DFT results

HSE06 on r2SCAN geometries gives an O atom (bonded to 2 In, 1 Ga and 1 Zn; 3.27 Å from the defect) at an O vacancy holding one H (charge +1; as H on metal; the missing O was bonded to 2 In and 2 Zn; nearest metals In at 1.9 Å, Zn at 2.5 Å, In at 2.6 Å, Zn at 3.0 Å and Zn at 3.4 Å) in amorphous In-Ga-Zn oxide (In:Ga:Zn = 1:1:2) (remark: such values missed their lab check; a learned potential made the glass) a ¹⁷O C_Q of -1.76 MHz.
PBEsol + Landauer transport predicts that the Si-terminated fluorite CoSi2(111) / 8.2 H atoms per nm² / Si-terminated fluorite CoSi2(111) junction (listed from the bottom up, close-packed rows parallel, the two leads aligned) (remark: the same calculation in r2SCAN missed its lab check on sharp joins of pure metals; an idealized interface) has an area-specific resistance of 2.33 fΩ m², a mean electron reflectivity of 66.1 % and a Landauer–Büttiker conductance per unit area of 0.2835 ×10¹⁵ S/m².
DFT-HSE06 gives Mg_In near the a-Al2O3/a-In3GaZn2O8 interface (2.4 Å into the amorphous In3GaZn2O8 from interface 1) (remark: one site in one model; the glass itself may hold the carrier; includes a wider rearrangement of the stack; this method missed its lab check) a (+1/-1) charge transition level above the a-In3GaZn2O8 VBM of 1.44 eV.
B2GP-PLYP-D3(BJ)//ωB97X-D3(BJ) predicts that the reaction AsOCl(g) + e⁻ → AsCl⁺(g) + O(g) + 2e⁻ (remark: not checked against measurements) has a thermodynamic threshold (T = 0 K) of 14.11 eV.